Calculated properties

## monoclinic Al4GaAs5 (Cm, monoclinic)
PBEsol results
calculated smallest direct gap: 1.541 eV